DFT results

According to PBE0@PBE, monoclinic As1 Ga1 P2 (Cm, No. 8) has a calculated direct band gap of 1.347 eV. At the DFT-r2SCAN level, cubic K1 Na1 Se1 (F-43m, No. 216) shows a bulk modulus K of 21 GPa. According to DFT-r2SCAN, an O-for-N substitution (site 3 of 5) in trigonal Ga6 N5 P1 (P3m1, No. 156) (O doping level: 20%) has a density of electronic states g(E) within roughly 0.4 eV on either side of the Fermi level of 0.119 states/eV per atom. According to DFT (LDA), the (110) face of cubic aluminium nitride (AlN) (F-43m, No. 216) (9.3 Å slab) has a calculated band gap E$_g$ of 2.55 eV. Experimentally, bulk AlN (zincblende, F-43m) has a band gap of 5.4 eV (298 K). According to DFT-PBEsol, the (100) face of orthorhombic Ba1 O4 Sr1 (Pmn2$_1$, No. 31) (7.6 Å slab) has a calculated band gap E$_g$ of 2.41 eV. At the DFT-PBEsol level, neutral antisite Sb on the Al sublattice (next to 1 As and 3 Sb) in trigonal Al2 As1 Sb1 (P3m1, No. 156) (36 atoms per supercell) shows a mean radial shift ⟨Δr⟩ of the defect's first neighbours (negative if inward) of 0.253 Å and a maximum atomic displacement in the host lattice of 0.342 Å. At the DFT-r2SCAN level, the (11-20) face of rhombohedral C2 Nb1 Si1 (R3m, No. 160) (8.0 Å slab) shows an average distance from each atom to its closest neighbor of 1.902 Å, a slab thickness between the outermost nuclei of 6.505 Å and a minimum atomic pair distance r$_{min}$ of 1.804 Å. According to DFT (LDA), the (0001) face of α-quartz germanium(IV) oxide (P3$_2$21, No. 154) (9.5 Å slab) has an E$_{vac}$ − E$_{CBM}$ of 5.17 eV. According to DFT-PBEsol, the (001) surface of rock-salt PbSe (Fm-3m) (15.3 Å film) has an E$_{vac}$ − E$_{CBM}$ of 3.86 eV. Measurements on PbSe (Fm-3m) find an electron affinity of 4.2 eV. According to DFT-PBEsol, orthorhombic La1 O8 Sc1 Ta2 (C222, No. 21) has a highest phonon frequency at q = 0 for the cell used in the calculation of 909.9 cm^-1. According to DFT-PBE, the (11-20) face of hexagonal Ga2 Y1 (P6/mmm, No. 191) (8.5 Å slab) has a density of electronic states g(E) within roughly 0.2 eV on either side of the Fermi level of 0.771 states/eV per atom. At the r2SCAN+D3(BJ) level, an atomically thin sheet of monoclinic aluminium monoselenide (AlSe) (C2/m, No. 12) (2 layers thick) shows an energy of cleavage of 0.24 J/m^2.